DFT results

Within r2SCAN+rVV10, a free-standing (011) film of 6 cation layers cut from monoclinic (P21/c) ZrO2 (bare) (remark: not checked against measurements) is found to have a surface stress along the cell's 5.13 Å edge (positive if tensile) of -1.45 N/m, a surface stress perpendicular to the cell's 5.13 Å edge (positive if tensile) of 1.96 N/m and a magnitude of the shear surface stress along the cell's 5.13 Å edge of 0.26 N/m.
the P21/c monoclinic phase of HfO2 with Ca dopants at 3.12% of cation sites and charge-neutralizing O vacancies at 1.56% of sites (epitaxial constraint: polar phase (001), biaxial strain +3%, orientation of lowest energy for this phase, 1 SQS, Hf31CaO63) was studied in r2SCAN+rVV10, where its density equals 9.768 g/cm³ and its effective polar phonon frequency equals 334 cm-1.
the gas-phase dissociative ionization e⁻ + Ru(cod)(CO) → Ru(cod) + CO⁺ + 2 e⁻ (cod: 1,5-cyclooctadiene) was studied in PBE0-D3(BJ)//ωB97X-D3(BJ) (remark: not checked against measurements), where its thermochemical threshold energy at 0 K equals 15.82 eV.
Within rev-vdW-DF2, gaseous In(Me)3 (from the crystal with space group R3) is found to have a dipole moment of 0.01 D and a mean In-C bond length of 2.184 Å.
Within PBEsol, the band of the Ge-Si stretch of SiH2 bonded to Ge and Si (mixed with the rock of SiH2 bonded to Ge and Si; rock of SiH3 bonded to Si; 2 modes per cell) at the reacting site after the step Si2H6(g) → Si2H5* + H* (at neighbouring atoms of two dimers in one row (bare Si and bare Ge)) on clean, 2×1-reconstructed (001) face of silicon (cell area 2.4 nm²) (remark: the product may have lower forms) is found to have a harmonic wavenumber (intensity-weighted mean) of 325 cm-1.
the reaction MoF5(SH)⁺(g, rearranged) → MoF4(SH)(g) + F⁺(g) was studied in ωB97M-V//ωB97X-D3(BJ) (remark: not checked against measurements), where its dissociation energy at 0 K equals 10.56 eV.
A Zn atom (with a share of the trapped electrons; neighbours O at 2.02, 2.04 and 2.05 Å; nearest metal In at 2.52 Å; 3.48 Å from the defect) at interstitial H (charge -1; as a hydroxyl; nearest metals Zn at 2.6 Å, Ga at 2.7 Å, In at 2.7 Å, Zn at 2.8 Å and Ga at 2.8 Å) in amorphous InGaZnO4 was studied in HSE06 ΔSCF on r2SCAN geometries (remark: not checked against measurements; a learned potential made the glass; metals trap two of the electrons, and in HSE06 such forms are almost never as stable as charge +1; without the cell's charged background, about 0.2 eV higher per unit of positive charge), where its core-level Zn 2p binding-energy shift (relative to its element's mean in the defect-free film) equals 0.20 eV.
B2 RhGa (r²SCAN geometry) was studied in LAK + Boltzmann transport with a constant mean free path (remark: the same calculation in r2SCAN missed its lab check; the mean Hall coefficient's sign depends on the scattering that is assumed), where its ordinary weak-field Hall coefficient at 295 K (negative if electron-like) equals -2.25 ×10⁻¹⁰ m³/C.